{"compound": "cubic Sc4GaS3 (scandium gallium sulfide)", "space_group": "Pm-3m", "system": "spin-orbit: if heavy", "method": "r2SCAN", "electrical resistivity due to phonon scattering at 300 K in the direction of highest conductivity (r²SCAN plus any spin-orbit coupling correction) [μΩ·cm]": 33.77, "ρ_max/ρ_min over directions (r2SCAN, SOC-corrected where applicable)": 1.00, "r2SCAN Ziman electron-phonon resistivity at 77 K, SOC-corrected where applicable [μΩ·cm]": 4.17, "(1/ρ)(dρ/dT) of the phonon-limited resistivity at 300 K in r2SCAN with any SOC correction [% per K]": 0.378, "τ_Drude (300 K, r2SCAN, SOC-corrected where applicable) [fs]": 12.5, "plasma energy ħω_p (r2SCAN) [eV]": 3.41}
{"compound": "monoclinic VS3 (vanadium sulfide)", "space_group": "P21/m", "method": "r2SCAN+rVV10", "Λ50 at 300 K (phonon BTE, r2SCAN) [nm]": 28.6, "Γ_4ph/Γ_total of heat-carrying phonons at 300 K (r2SCAN, BTE) [%]": 13.0, "lattice thermal conductivity relative to bulk for a grain size of 50 nm at 300 K (dispersion-corrected r2SCAN) [%]": 59}
{"compound": "orthorhombic intermetallic Au4Be2Bi", "space_group": "Cmcm", "method": "r2SCAN", "vF (rms) [10⁵ m/s]": 9.14, "a-axis plasma energy ħω_p [eV]": 6.41, "intraband plasma frequency for b-axis polarisation [eV]": 4.79, "plasma frequency ωp along c [eV]": 6.49}
{"compound": "orthorhombic SrCu6O4 (strontium copper oxide)", "space_group": "Pbcn", "system": "temperature: 300", "method": "Boltzmann equation in PET-MAD, on a structure that the potential relaxed and DFT didn't", "coherence (tunnelling) conductivity normalised to total κL at 300 K (BTE, MLIP force constants) [%]": 31.61, "Γ_4ph/Γ_total of heat-carrying modes (300 K, BTE, ML potential) [%]": 16.5, "Λ at κ_cum/κL = 0.5 (MLP-based phonon BTE, 300 K) [nm]": 3.5, "MLIP lattice thermal conductivity in the a direction at 300 K from the phonon BTE [W/m-K]": 0.95, "bb component of the lattice thermal conductivity tensor at 300 K (BTE with MLIP force constants) [W/m-K]": 1.23, "MLIP-based BTE lattice thermal conductivity along c at 300 K [W/m-K]": 1.42}
{"compound": "trigonal intermetallic PdCu5Zn6(01-14) surface", "space_group": "P-3m1", "method": "r2SCAN", "work function φ [eV]": 4.75}
{"compound": "KCuFe(PO4)2", "space_group": "P21/c", "method": "r2SCAN+U with independent particles and r2SCAN+U's gap, at long wavelengths", "Δn(ω→0) in the IPA": 0.134, "index of refraction n(λ → ∞) at the independent-particle level": 1.88}
{"compound": "Na7Cr4O8", "space_group": "P-3m1", "system": "wavelength: 633, thickness: 10", "method": "r2SCAN", "minimum ħω_p over polarizations [eV]": 0.00, "Ep,mid/Ep,max of the three principal plasma energies": 0.99, "photon-energy span of the optically clear window above the lowest-lying plasmon mode [eV]": 1.13, "reflectivity R(λ = 633 nm) [%]": 39, "plasmonic quality factor −ε1/ε2 at 633 nm": 0.00, "CIE L*": 49}
{"compound": "tetragonal MoAg6SiO8", "space_group": "I41/amd", "method": "r2SCAN", "ΔHf [eV/atom]": -1.18}
{"compound": "tetragonal Cu2In9N8 (copper indium nitride)", "space_group": "I-4m2", "method": "r2SCAN, for the best-conducting or the mean polarisation", "photon energy at which the imaginary part of the interband dielectric function reaches 1 (highest-conductivity polarization or polarization average) [eV]": 0.59, "energy of the first plasmon for the polarisation of highest conductivity or averaged over polarisations [eV]": 0.50}
{"compound": "cubic BaMgTe2O6", "space_group": "Pa-3", "method": "r2SCAN", "magnetic moment per atom [μB per atom]": 0.00}
{"compound": "M-YTaO4", "space_group": "C2/c", "method": "DD-r2SCANH with spin-orbit coupling", "energy by which the lowest direct gap exceeds the band gap with the DD-r2SCANH functional [eV]": 0.16}
{"compound": "trigonal intermetallic Mn3CoPd2(10-12) surface", "space_group": "P-3m1", "method": "r2SCAN", "surface energy per unit area [J/m2]": 1.82}
{"compound": "monoclinic TlPb2InSe4 (thallium lead indium selenide)", "space_group": "C2/m", "method": "r2SCAN", "ΔHf [eV/atom]": -0.64}
{"compound": "orthorhombic Sc3S4 (scandium sulfide)", "space_group": "Cmmm", "method": "r2SCAN", "photon-energy span of the optically clear window above the lowest-lying plasmon mode [eV]": 1.24, "spectral bandwidth of optical hyperbolicity [eV]": 0.11, "chroma in the L*a*b* color space": 18, "CIE L*": 48, "a* (CIE 1976 L*a*b*)": -3, "b*": -18}
{"compound": "tetragonal BaLi2SiS4", "space_group": "I-42m", "method": "r2SCAN", "V/N [Å³/atom]": 22.0}
{"compound": "triclinic GaIn3Cd2Ge2N8", "space_group": "P1", "system": "temperature: 300", "method": "r2SCAN", "maximum directional lattice thermal conductivity at 300 K from the Boltzmann transport equation with r2SCAN [W/m-K]": 29.33, "isotope-pure κph at T = 300 K, averaged over directions (BTE, r2SCAN) [W/m-K]": 29.09, "Γ_4ph/Γ_total of heat-carrying phonons at 300 K (r2SCAN, BTE) [%]": 4.1, "Λ50 at 300 K (phonon BTE, r2SCAN) [nm]": 387.5, "BTE-calculated LTC along the a axis at 300 K using r2SCAN [W/m-K]": 29.26, "lattice contribution to the thermal conductivity along b at 300 K (Boltzmann transport, r2SCAN meta-GGA) [W/m-K]": 26.43}
{"compound": "orthorhombic Ni4Ta2O9 (nickel tantalum oxide)", "space_group": "Pbcn", "method": "r2SCAN+U", "V/N [Å³/atom]": 10.6}
{"compound": "cubic IrSi2 (iridium silicide)", "space_group": "Fm-3m", "method": "r2SCAN+rVV10", "incompressibility [GPa]": 203}
{"compound": "trigonal SrCu2S2 (strontium copper sulfide)", "space_group": "P-3m1", "method": "HSE06", "V/N [Å³/atom]": 18.9}
{"compound": "YPd2Sb", "space_group": "Fm-3m", "method": "r2SCAN", "spin polarization of the current (negative for minority spin) [%]": 0.00, "smallest principal value of the plasma frequency tensor [eV]": 3.53, "maximum directional plasma frequency ωp,max [eV]": 3.53, "resistivity–mean free path product [10⁻¹⁶ Ω m²]": 23.7, "(ρλ)_min (best transport axis) [10⁻¹⁶ Ω m²]": 23.7, "product of bulk resistivity and mean free path along the least favourable axis [10⁻¹⁶ Ω m²]": 23.7}
{"compound": "rhombohedral ordered Ga0.2Al0.8P", "space_group": "R3m", "method": "Boltzmann equation in r2SCAN+rVV10", "relative coherence contribution to the lattice thermal conductivity at 300 K (BTE, r2SCAN) [%]": 0.31, "κph anisotropy ratio (max/min, 300 K, r2SCAN-BTE)": 2.07, "minimum principal component of κph(300 K) from the BTE at the r²SCAN level [W/m-K]": 31.11, "average phonon linewidth-to-frequency ratio at 300 K from the Boltzmann transport equation with r2SCAN [%]": 0.39, "Tr(κL)/3 at 300 K from DFT (r2SCAN) and the Boltzmann transport equation [W/m-K]": 53.31, "orientationally averaged lattice contribution to the thermal conductivity for a crystallite size of 20 nm at 300 K (vdW-corrected r2SCAN) [W/m-K]": 8.2}
{"compound": "Be2Si5H10", "space_group": "P-1", "method": "HSE06", "calculated electronic band gap [eV]": 3.20}
{"compound": "monoclinic Mg4VO5 (magnesium vanadium oxide)", "space_group": "C2/m", "method": "r2SCAN+U", "maximum local magnetic moment [μ_B]": 2.20, "μ0M [T]": 0.00, "energy of the lowest non-ferromagnetic order relative to the ferromagnetic state [meV per magnetic atom]": -142}
{"compound": "tetragonal Ga2GeSe", "space_group": "I-42d", "method": "G0W0 with spin-orbit coupling", "calculated electronic band gap [eV]": 1.05}
{"compound": "tetragonal Ga2In2AuAg3Te8", "space_group": "P-4", "method": "r2SCAN+rVV10", "BTE-calculated LTC along the a axis at 300 K using r2SCAN [W/m-K]": 0.59, "lattice contribution to the thermal conductivity along b at 300 K (Boltzmann transport, r2SCAN meta-GGA) [W/m-K]": 0.59, "lattice contribution to the c-axis thermal conductivity at 300 K from Boltzmann transport theory at the r2SCAN level [W/m-K]": 0.50, "Λ50 at 300 K (phonon BTE, r2SCAN) [nm]": 9.0, "isotope-pure κph at T = 300 K, averaged over directions (BTE, r2SCAN) [W/m-K]": 0.57, "Γ_4ph/Γ_total of heat-carrying phonons at 300 K (r2SCAN, BTE) [%]": 27.0}
{"compound": "monoclinic Mg4NiO5 (magnesium nickel oxide)", "space_group": "C2/m", "system": "temperature: 300", "method": "Boltzmann equation in r2SCAN+U", "remark": "without scattering by spins", "κl,avg at T = 300 K from r²SCAN+U [W/m-K]": 25.1, "lattice thermal conductivity along the least conductive direction at 300 K (BTE, r2SCAN+U) [W/m-K]": 18.75, "κ_lat anisotropy ratio (max/min) at 300 K from BTE calculations using r2SCAN with a Hubbard U correction": 1.69}
{"compound": "Cd2SnGeO6", "space_group": "R3", "system": "temperature: 300, bands: hse06, carriers: electrons, doping: 19", "method": "r2SCAN's bands fitted to HSE06's (with spin-orbit coupling)", "E_CBM − E_VBM of the bands used (HSE06+SOC) [eV]": 3.02}
{"compound": "monoclinic MnPtO4 (manganese platinum oxide)", "space_group": "P21/c", "system": "double counting: following, bands: pbesol, kelvin: 600, wavelength: 633", "method": "PBEsol+DMFT at 600 K with no U on the anions, paramagnetic, at long wavelengths", "long-wavelength refractive index from DMFT": 3.04}
{"compound": "orthorhombic BaSr3Cu2O6 (barium strontium copper oxide)", "space_group": "Pmm2", "method": "HSE06", "calculated electronic band gap [eV]": 2.95}
{"compound": "KCd4P3", "space_group": "R-3m", "method": "HSE06", "calculated electronic band gap [eV]": 0.62}
{"compound": "rhombohedral ordered Sn0.5Ge0.5Te", "space_group": "R3m", "method": "AMSET without the carriers' screening of phonons (r2SCAN's bands fitted to HSE06's, with spin-orbit coupling)", "p-type Seebeck coefficient S (10¹⁹ cm⁻³, 900 K, AMSET) [μV K⁻¹]": 350, "intrinsic hole–polar-phonon scattering rate at 900 K [per ps]": 69.1, "Fröhlich scattering fraction for holes in the impurity-free crystal at 900 K [%]": 56, "AMSET-predicted p-type electrical conductivity at a carrier density of 10¹⁹ cm⁻³ and T = 900 K [S/cm]": 99}
{"compound": "tetragonal NaCuF4 (sodium copper fluoride)", "space_group": "I4/mcm", "method": "r2SCAN", "mass density [g cm⁻³]": 3.77, "atomization energy per atom [eV/atom]": 3.51}